We ran DFT-r2SCAN on an O vacancy holding one H (charge -1; with two electrons trapped on metals) in a-InGaZnO₄ (cooling rate 3 K/ps) (remark: not checked against measurements; a learned potential made the glass; without the cell's charged background, about 0.2 eV higher per unit of positive charge; with the core hole its sign may differ; some sites may ionize in a larger cell; some sites include a lasting rearrangement of the glass; most sites are probably less stable than at charge +1) and found that its site-averaged initial-state chemical shift of the O 1s binding energy (mean for neighbouring O atoms up to 4 Å from the defect, relative to their own defect-free values, 19 defect sites) is -0.10 eV, its initial-state O 1s binding energy shift (averaged over O atoms within 4 Å of the defect, relative to the same atoms in the defect-free structure, minimum of 19 sites) is -0.21 eV and its initial-state O 1s binding energy shift (averaged over O atoms within 4 Å of the defect, relative to the same atoms in the defect-free structure, maximum of 19 sites) is 0.09 eV.

When an O atom (bonded to 2 Ga and 2 Zn; 3.98 Å from the defect) at an O vacancy holding two H (charge +2; as one H on metal and a hydroxyl; the missing O was bonded to 1 In, 1 Ga and 2 Zn; nearest metals Ga at 1.7 Å, Zn at 2.1 Å, Zn at 2.3 Å, In at 2.8 Å and Ga at 3.5 Å) in amorphous phase of In-Ga-Zn-O with 1:3:2 cation stoichiometry is calculated with DFT-r2SCAN (remark: not checked against measurements; a learned potential made the glass; without the cell's charged background, about 0.2 eV higher per unit of positive charge; with the core hole its sign may differ), the O 1s XPS binding energy shift (initial-state approximation) referenced to the mean of all O sites in the defect-free film is 0.20 eV and the initial-state O 1s core-level shift (CLS) from the same atom's binding energy in the pristine structure is 0.28 eV.

When an O atom (bonded to 1 In and 3 Zn; 3.08 Å from the defect) at an O vacancy holding one H (charge +1; as H on metal; the missing O was bonded to 1 In, 1 Ga and 2 Zn; nearest metals Ga at 1.8 Å, Zn at 2.0 Å, In at 2.1 Å, Zn at 2.7 Å and Zn at 3.0 Å) in amorphous phase of In-Ga-Zn-O with 5:1:6 cation stoichiometry is calculated with DFT-r2SCAN (remark: not checked against measurements; a learned potential made the glass; without the cell's charged background, about 0.2 eV higher per unit of positive charge; with the core hole its sign may differ), the O 1s XPS binding energy shift (initial-state approximation) referenced to the mean of all O sites in the defect-free film is -0.03 eV and the initial-state O 1s core-level shift (CLS) from the same atom's binding energy in the pristine structure is 0.13 eV.

When an O atom (bonded to 2 In and 2 Zn; 3.35 Å from the defect) at interstitial H (charge +1; as a hydroxyl; nearest metals Zn at 2.3 Å, Ga at 2.4 Å, Zn at 2.7 Å, In at 2.8 Å and Ga at 2.9 Å) in amorphous In-Ga-Zn oxide (In:Ga:Zn = 3:1:2) is calculated with DFT-r2SCAN (remark: not checked against measurements; a learned potential made the glass; without the cell's charged background, about 0.2 eV higher per unit of positive charge; with the core hole its sign may differ), the O 1s XPS binding energy shift (initial-state approximation) referenced to the mean of all O sites in the defect-free film is 0.24 eV and the initial-state O 1s core-level shift (CLS) from the same atom's binding energy in the pristine structure is 0.37 eV.

When an O atom (bonded to 1 In and 2 Ga; 3.45 Å from the defect) at interstitial H (charge +1; as a hydroxyl; nearest metals Zn at 2.5 Å, Zn at 2.5 Å, Zn at 2.5 Å, Ga at 3.2 Å and Ga at 3.2 Å) in amorphous phase of In-Ga-Zn-O with 1:2:1 cation stoichiometry is calculated with DFT-r2SCAN (remark: not checked against measurements; a learned potential made the glass; without the cell's charged background, about 0.2 eV higher per unit of positive charge; with the core hole its sign may differ), the O 1s XPS binding energy shift (initial-state approximation) referenced to the mean of all O sites in the defect-free film is 0.14 eV and the initial-state O 1s core-level shift (CLS) from the same atom's binding energy in the pristine structure is 0.03 eV.

We ran DFT-r2SCAN on an O atom (bonded to 3 In and 1 Zn; 3.23 Å from the defect) at an O vacancy (charge +2; the missing O was bonded to 1 In, 2 Ga and 1 Zn; nearest metals Ga at 2.1 Å, Ga at 2.2 Å, In at 2.7 Å, Ga at 3.0 Å and Zn at 3.1 Å) in amorphous In-Ga-Zn oxide (In:Ga:Zn = 2:1:1) (remark: not checked against measurements; a learned potential made the glass; includes a lasting rearrangement of the glass; without the cell's charged background, about 0.2 eV higher per unit of positive charge; with the core hole its sign may differ) and found that its O 1s XPS binding energy shift (initial-state approximation) referenced to the mean of all O sites in the defect-free film is -0.20 eV and its initial-state O 1s core-level shift (CLS) from the same atom's binding energy in the pristine structure is 0.05 eV.

We ran DFT-r2SCAN on an O atom (bonded to 1 In and 3 Zn; 3.47 Å from the defect) at an O vacancy (charge 0; the missing O was bonded to 1 In and 3 Zn; nearest metals Zn at 1.7 Å, In at 1.9 Å, Zn at 2.1 Å, Zn at 2.4 Å and Zn at 3.2 Å) in a-In-Zn-O (cation ratio In:Zn = 1:3) (remark: not checked against measurements; a learned potential made the glass; it may ionize in a larger cell; with the core hole its sign may differ) and found that its O 1s XPS binding energy shift (initial-state approximation) referenced to the mean of all O sites in the defect-free film is -0.41 eV and its initial-state O 1s core-level shift (CLS) from the same atom's binding energy in the pristine structure is 0.02 eV.

When an O atom (bonded to 4 Zn; 3.13 Å from the defect) at an O vacancy (charge +2; the missing O was bonded to 4 Zn; nearest metals Zn at 1.9 Å, Zn at 2.4 Å, Zn at 2.7 Å, Zn at 2.8 Å and Ga at 3.1 Å) in amorphous Ga-Zn oxide (Ga:Zn = 1:5) is calculated with DFT-r2SCAN (remark: not checked against measurements; a learned potential made the glass; includes a lasting rearrangement of the glass; without the cell's charged background, about 0.2 eV higher per unit of positive charge; with the core hole its sign may differ), the O 1s XPS binding energy shift (initial-state approximation) referenced to the mean of all O sites in the defect-free film is 0.78 eV and the initial-state O 1s core-level shift (CLS) from the same atom's binding energy in the pristine structure is 0.72 eV.

We ran DFT-r2SCAN on an O atom (bonded to 1 In and 3 Zn; 3.87 Å from the defect) at interstitial H (charge -1; as a hydroxyl; nearest metals In at 2.6 Å, In at 2.6 Å, Zn at 2.7 Å, In at 2.7 Å and Zn at 2.7 Å) in a-In-Zn-O (cation ratio In:Zn = 1:1) (remark: not checked against measurements; a learned potential made the glass; the structure isn't a minimum in HSE06; it may ionize in a larger cell; metals trap two of the electrons, and in HSE06 such forms are almost never as stable as charge +1; includes a lasting rearrangement of the glass; without the cell's charged background, about 0.2 eV higher per unit of positive charge; with the core hole its sign may differ) and found that its O 1s XPS binding energy shift (initial-state approximation) referenced to the mean of all O sites in the defect-free film is -0.28 eV and its initial-state O 1s core-level shift (CLS) from the same atom's binding energy in the pristine structure is -0.46 eV.

When an O atom (neighbours Ga at 1.82 Å (which has 4 O), Ga at 1.89 Å (4 O), Zn at 2.01 Å (5 O); 3.13 Å from the defect) at an O vacancy holding one H (charge +1; as H on metal; the missing O was bonded to 3 Ga; nearest metals Ga at 1.8 Å, Ga at 2.3 Å, Ga at 2.8 Å, Ga at 3.0 Å and Ga at 3.1 Å) in amorphous In-Ga-Zn oxide (In:Ga:Zn = 1:4:1) is calculated with DFT-r2SCAN (remark: not checked against measurements; a learned potential made the glass; without the cell's charged background, about 0.2 eV higher per unit of positive charge; with the core hole its sign may differ), the O 1s XPS binding energy shift (initial-state approximation) referenced to the mean of all O sites in the defect-free film is -0.24 eV and the initial-state O 1s core-level shift (CLS) from the same atom's binding energy in the pristine structure is -0.21 eV.

We ran DFT-r2SCAN on an O atom (neighbours Ga at 1.88 Å (which has 5 O), Ga at 2.05 Å (5 O), In at 2.10 Å (5 O), In at 2.37 Å (6 O)) in amorphous In-Ga oxide (In:Ga = 1:1) (defect-free, quenched sample 3) (remark: not checked against measurements; a learned potential made the glass) and found that its O 1s XPS binding energy shift (initial-state approximation) referenced to the mean of all O sites in the defect-free film is 0.09 eV.

When an O atom (bonded to 3 Ga and 1 Zn; 3.55 Å from the defect) at interstitial H (charge +1; as a hydroxyl; nearest metals Ga at 2.3 Å, Zn at 2.4 Å, Ga at 2.8 Å, In at 3.1 Å and Zn at 3.2 Å) in amorphous phase of In-Ga-Zn-O with 4:2:3 cation stoichiometry is calculated with DFT-r2SCAN (remark: not checked against measurements; a learned potential made the glass; without the cell's charged background, about 0.2 eV higher per unit of positive charge; with the core hole its sign may differ), the O 1s XPS binding energy shift (initial-state approximation) referenced to the mean of all O sites in the defect-free film is 0.63 eV and the initial-state O 1s core-level shift (CLS) from the same atom's binding energy in the pristine structure is 0.41 eV.

When an O atom (bonded to 2 In and 1 Ga; 2.87 Å from the defect) at an O vacancy (charge 0; the missing O was bonded to 1 In and 2 Ga; nearest metals Ga at 1.6 Å, In at 1.7 Å, Ga at 2.4 Å, Zn at 2.6 Å and In at 3.4 Å) in amorphous In-Ga-Zn oxide (In:Ga:Zn = 3:1:1) is calculated with DFT-r2SCAN (remark: not checked against measurements; a learned potential made the glass; with the core hole its sign may differ), the O 1s XPS binding energy shift (initial-state approximation) referenced to the mean of all O sites in the defect-free film is -0.26 eV and the initial-state O 1s core-level shift (CLS) from the same atom's binding energy in the pristine structure is 0.16 eV.

We ran DFT-r2SCAN on an O atom (bonded to 4 In; 2.75 Å from the defect) at interstitial H (charge -1; as H on metal; nearest metals In at 1.8 Å, In at 2.6 Å, In at 2.7 Å, In at 3.0 Å and In at 3.1 Å) in amorphous In-Zn oxide (In:Zn = 5:1) (remark: not checked against measurements; a learned potential made the glass; usually not the lowest form at this charge; without the cell's charged background, about 0.2 eV higher per unit of positive charge; with the core hole its sign may differ) and found that its O 1s XPS binding energy shift (initial-state approximation) referenced to the mean of all O sites in the defect-free film is 0.11 eV and its initial-state O 1s core-level shift (CLS) from the same atom's binding energy in the pristine structure is -0.32 eV.

When an O atom (bonded to 3 In; 3.46 Å from the defect) at interstitial H (charge +1; as a hydroxyl; nearest metals Ga at 2.4 Å, In at 2.6 Å, In at 2.9 Å, Zn at 3.0 Å and Ga at 3.1 Å) in amorphous phase of In-Ga-Zn-O with 2:3:1 cation stoichiometry is calculated with DFT-r2SCAN (remark: not checked against measurements; a learned potential made the glass; includes a lasting rearrangement of the glass; without the cell's charged background, about 0.2 eV higher per unit of positive charge; with the core hole its sign may differ), the O 1s XPS binding energy shift (initial-state approximation) referenced to the mean of all O sites in the defect-free film is 0.00 eV and the initial-state O 1s core-level shift (CLS) from the same atom's binding energy in the pristine structure is 0.09 eV.

When an O atom (bonded to 2 In and 1 Ga; 3.63 Å from the defect) at interstitial H (charge +1; as a hydroxyl; nearest metals In at 2.5 Å, In at 2.7 Å, In at 2.7 Å, Ga at 2.8 Å and Ga at 2.9 Å) in a-In-Ga-O (cation ratio In:Ga = 3:1) is calculated with DFT-r2SCAN (remark: not checked against measurements; a learned potential made the glass; includes a lasting rearrangement of the glass; without the cell's charged background, about 0.2 eV higher per unit of positive charge; with the core hole its sign may differ), the O 1s XPS binding energy shift (initial-state approximation) referenced to the mean of all O sites in the defect-free film is 0.03 eV and the initial-state O 1s core-level shift (CLS) from the same atom's binding energy in the pristine structure is 0.08 eV.

When an O atom (bonded to 1 In, 1 Ga and 1 Zn; 3.27 Å from the defect) at interstitial H (charge -1; as a hydroxyl; nearest metals Zn at 2.3 Å, In at 2.5 Å, In at 2.8 Å, Zn at 2.8 Å and Ga at 3.1 Å) in amorphous phase of In-Ga-Zn-O with 1:1:2 cation stoichiometry is calculated with DFT-r2SCAN (remark: not checked against measurements; a learned potential made the glass; it may ionize in a larger cell; metals trap two of the electrons, and in HSE06 such forms are almost never as stable as charge +1; includes a lasting rearrangement of the glass; without the cell's charged background, about 0.2 eV higher per unit of positive charge; with the core hole its sign may differ), the O 1s XPS binding energy shift (initial-state approximation) referenced to the mean of all O sites in the defect-free film is -0.38 eV and the initial-state O 1s core-level shift (CLS) from the same atom's binding energy in the pristine structure is -0.18 eV.

When an O atom (bonded to 2 In and 1 Zn; 3.66 Å from the defect) at interstitial H (charge -1; as a hydroxyl; nearest metals Ga at 2.4 Å, In at 2.6 Å, In at 2.7 Å, In at 2.8 Å and In at 3.2 Å) in amorphous phase of In-Ga-Zn-O with 4:1:1 cation stoichiometry is calculated with DFT-r2SCAN (remark: not checked against measurements; a learned potential made the glass; metals trap two of the electrons, and in HSE06 such forms are almost never as stable as charge +1; includes a lasting rearrangement of the glass; without the cell's charged background, about 0.2 eV higher per unit of positive charge; with the core hole its sign may differ), the O 1s XPS binding energy shift (initial-state approximation) referenced to the mean of all O sites in the defect-free film is -0.55 eV and the initial-state O 1s core-level shift (CLS) from the same atom's binding energy in the pristine structure is 0.04 eV.

We ran DFT-r2SCAN on interstitial H (charge -1) in a-Ga-Zn-O (cation ratio Ga:Zn = 1:2) (remark: not checked against measurements; a learned potential made the glass; without the cell's charged background, about 0.2 eV higher per unit of positive charge; with the core hole its sign may differ; some sites include a lasting rearrangement of the glass; most sites probably have a lower form) and found that its site-averaged initial-state chemical shift of the O 1s binding energy (mean for neighbouring O atoms up to 4 Å from the defect, relative to their own defect-free values, 8 defect sites) is -0.15 eV, its initial-state O 1s binding energy shift (averaged over O atoms within 4 Å of the defect, relative to the same atoms in the defect-free structure, minimum of 8 sites) is -0.20 eV and its initial-state O 1s binding energy shift (averaged over O atoms within 4 Å of the defect, relative to the same atoms in the defect-free structure, maximum of 8 sites) is -0.06 eV.

We ran DFT-r2SCAN on an O atom (bonded to 3 In and 1 Zn; 3.12 Å from the defect) (the higher in shift of 2 such) at an O vacancy holding one H (charge +1; as H on metal; the missing O was bonded to 3 In and 1 Zn; nearest metals In at 2.0 Å, In at 2.4 Å, In at 2.5 Å, Zn at 2.9 Å and In at 3.4 Å) in amorphous In-Ga-Zn oxide (In:Ga:Zn = 5:1:3) (remark: not checked against measurements; a learned potential made the glass; the structure isn't a minimum in HSE06; without the cell's charged background, about 0.2 eV higher per unit of positive charge; with the core hole its sign may differ) and found that its O 1s XPS binding energy shift (initial-state approximation) referenced to the mean of all O sites in the defect-free film is 0.18 eV and its initial-state O 1s core-level shift (CLS) from the same atom's binding energy in the pristine structure is -0.02 eV.

When an O atom (bonded to 4 Ga; 2.24 Å from the defect) at an O vacancy holding one H (charge +1; as H on metal; the missing O was bonded to 3 Ga; nearest metals Ga at 1.8 Å, Ga at 1.9 Å, Ga at 2.4 Å, Ga at 3.3 Å and Ga at 3.6 Å) in a-Ga₂O₃ is calculated with DFT-r2SCAN (remark: not checked against measurements; a learned potential made the glass; without the cell's charged background, about 0.2 eV higher per unit of positive charge; with the core hole its sign may differ), the O 1s XPS binding energy shift (initial-state approximation) referenced to the mean of all O sites in the defect-free film is 0.43 eV and the initial-state O 1s core-level shift (CLS) from the same atom's binding energy in the pristine structure is 0.62 eV.